First-principles data

r²SCAN predicts that Sc6AsP2Se3 [C2/m] has an interband ε2 (0.5 eV) of 14, an interband ε2 (0.75 eV) of 3.7, an interband ε2 (1 eV) of 4.7, an interband ε2 (1.25 eV) of 5.9, an interband ε2 (1.5 eV) of 3.9 and an interband ε2 (2 eV) of 5.2. r2SCAN+rVV10 shifted to the HSE06 gap predicts that LiTlPaTe3 [P21/m] has a refractive index at long wavelengths of 2.61, an electronic permittivity of 6.84, a refractive index at 589 nm of 2.84, a birefringence at long wavelengths of 0.142, a birefringence at 589 nm of 0.211 and an onset of direct absorption at 1 per μm of 2.25 eV. r²SCAN predicts that Th4NpS10 [I4/m] has a hole mass (in the ab plane) of 2.9 m_e and a hole mass (along c) of 1.2 m_e. r²SCAN gives BaCaMgF6 [P-31c] a hole mass (in the ab plane) of 13 m_e and a hole mass (along c) of 9.4 m_e.